Tl5V3O12 (space group Ia-3d) by r²SCAN+U → energy of formation -1.71 eV per atom
Cs4Mg3Br4Cl6 (space group Cmce) by r²SCAN, of the electrons alone, at long wavelengths → refractive index 1.631, birefringence 0.009
Mg2CdZn2S5 (space group I-4m2) by r²SCAN → lattice thermal conductivity along a at 300 K by the Boltzmann equation in r2SCAN 10.74 W/(m K), lattice thermal conductivity along b at 300 K by the Boltzmann equation in r2SCAN 10.74 W/(m K), lattice thermal conductivity along c at 300 K by the Boltzmann equation in r2SCAN 6.42 W/(m K), free path beyond which half of the heat is carried at 300 K by the Boltzmann equation in r2SCAN 92.2 nm, mean lattice thermal conductivity with one isotope of each element at 300 K by the Boltzmann equation in r2SCAN 9.61 W/(m K), share of the heat-carrying phonons' scattering that is by four-phonon collisions at 300 K by the Boltzmann equation in r2SCAN 12.6 %
ErLuO2(O2) (space group Cm) by r²SCAN → energy of formation -3.25 eV per atom
Zr2V3Al (space group P63/mmc), (11-23) surface by r²SCAN → surface energy 2.04 J/m²
Y6Sc7Te14 (space group R-3), wavelength: 633, thickness: 10 by r²SCAN → redness a* less yellowness b* 24
Rb4ZnP2 (space group R-3m) by r²SCAN+rVV10 → shear modulus 7 GPa, Young's modulus 20 GPa
KIn5Te6 (space group P-3m1) by r²SCAN+rVV10 → shear modulus 18 GPa, Young's modulus 48 GPa
Sr2LaO3 (space group I4/mmm) by r²SCAN → net moment 0.00 μB per atom
Co5Pt2 (space group C2/m) by r²SCAN → largest atomic moment 2.07 μB, magnetisation 1.40 T, size of the spin polarisation at Fermi level 66 %, lead of parallel spins over the best other order 88 meV per magnetic atom
hexagonal delafossite copper scandium oxide by HSE06's gap, shifted by Allen-Heine-Cardona theory (r²SCAN) and a learned potential's expansion (of a structure that only it relaxed) → band gap at 300 K, with r2SCAN's phonons 3.29 eV
Y5GeTe4 (space group I4/m) by r²SCAN+rVV10 → width of the clear window above the lowest plasmon 0.00 eV, width of the hyperbolic range of photon energy 0.00 eV, chroma C* 4, lightness L* 61, redness a* -4, yellowness b* 1
NiAu2GeO4 (space group P2/m) by r²SCAN+U → free path beyond which half of the heat is carried at 300 K by the Boltzmann equation in r2SCAN+U 61.9 nm, share of the heat-carrying phonons' scattering that is by four-phonon collisions at 300 K by the Boltzmann equation in r2SCAN+U 14.5 %
(103)-oriented HfZr2O surface (space group Pnna) by r²SCAN → work function 3.62 eV
CuHgZnGaTe4 (space group I-4) by r²SCAN → computed band gap 0.44 eV
LaSbTe (space group Pnma) by r²SCAN+rVV10 → shear modulus 36 GPa, Young's modulus 89 GPa